Crystal & Symmetry & System & Theory & Remark & Result \\
\hline
OH-terminated amorphous SiO2 (4.1 OH nm⁻²) & - & reaction O-H* + Hf(NMe2)4 → O-Hf(NMe2)3* + HNMe2 (Hf(NMe2)4 = tetrakis(dimethylamido)hafnium) at a full inhibitor layer of pivalic acid (bound by tBuCOOH + OH* → C5H9O2* + H2O; 2.8 per nm²), less one molecule per cell,, 1.45 nm² periodic slab, gas held at 10 Pa & transition-state theory on rev-vdW-DF2//r2SCAN+rVV10 & not checked against measurements; one patch of a glass that a learned potential made; the slab has a lower form; with estimated vibrations & Ea,des of the gaseous product at 250 °C (Arrhenius) 0.50 eV; log10 k_des (k_des in s⁻¹) for the gaseous product at 250 °C 12.1 \\
amorphous InGaZnO4 quenched at 270 K/ps & - & Ga atom (bonded to 5 O; 3.80 Å from the defect) at an O vacancy (charge +2; the missing O was bonded to 1 In and 2 Ga; nearest metals Ga at 2.1 Å, In at 2.2 Å, Ga at 2.4 Å, Zn at 3.0 Å and Ga at 3.0 Å) & r2SCAN meta-GGA & such values missed their lab check; a learned potential made the glass; includes a lasting rearrangement of the glass & ⁷¹Ga C_Q -19.5 MHz; EFG asymmetry parameter η 0.87 \\
Al2SiO5/GaN(0001) interface & - & Ga atom (bonded to 1 H at 1.53 Å and 3 N at 1.95 to 1.98 Å; 0.9 Å into the GaN from the interface at the Ga face (0001) of GaN) in a stack & HSE06 hybrid DFT & one small model of the interface & IAO partial charge on Ga in the ground state 0.69 e \\
diamond cubic Si & Fd-3m & V_{Si}-Cl_{i} associate, μ_tot(q = +1) = 0 μB, μ_tot(q = 0) = 1 μB & HSE06 hybrid DFT & may be a broken-symmetry spin state; such barriers missed their lab check, and real ones can be far lower & non-radiative hole-capture barrier by Marcus theory, starting from charge state 0 0.73 eV \\
OH-terminated amorphous HfO2 (6.7 OH nm⁻²) & - & reaction [C4H10N]* + HfCl4 → Cl* + [C4H10N]HfCl3 at a full inhibitor layer of butylamine (bound by BuNH2 + OH* → C4H10N* + H2O; 4.2 per nm²), less one molecule per cell,, 1.19 nm² periodic slab, gas held at 10 Pa & transition-state theory on HSE06-D3(BJ)//r2SCAN+rVV10 & not checked against measurements; from a constrained structure, not a true saddle; one patch of a glass that a learned potential made; the constraint may raise the top; the products lie above the transition state; with estimated vibrations & lg(k/s⁻¹) for the reaction starting from the adsorbed state, 250 °C 1.4 \\
Mo & Im-3m & stretched along [111] with all other stress components relaxed to a constant 2 GPa hydrostatic tension, stress and strain in excess of their hydrostatic values & GGA-PBEsol & - & Cauchy stress at 15% tensile strain 25.2 GPa; Cauchy stress at 17.5% tensile strain 27.7 GPa; Cauchy stress at 20% tensile strain 29.8 GPa \\
bare Ru(0001) & - & C atom (bonded to H and 2 C, and to Ru of the surface; one of 4 alike) of intact adsorbed MgCp2, coverage 0.99 per nm² & r2SCAN ΔSCF on r2SCAN+rVV10 geometries & not checked against measurements; partly dissociated, with a bond stretched by over 18% & core-level C 1s binding-energy shift (relative to C bonded to H, 2 C and Mg in gaseous MgCp2, after adding the adsorbate-free surface's work function) -0.89 eV; initial-state part of the C 1s shift (relative to C bonded to H, 2 C and Mg in gaseous MgCp2, after adding the adsorbate-free surface's work function) 1.84 eV; final-state (screening) part of the C 1s shift (relative to C bonded to H, 2 C and Mg in gaseous MgCp2, after adding the adsorbate-free surface's work function) -2.73 eV \\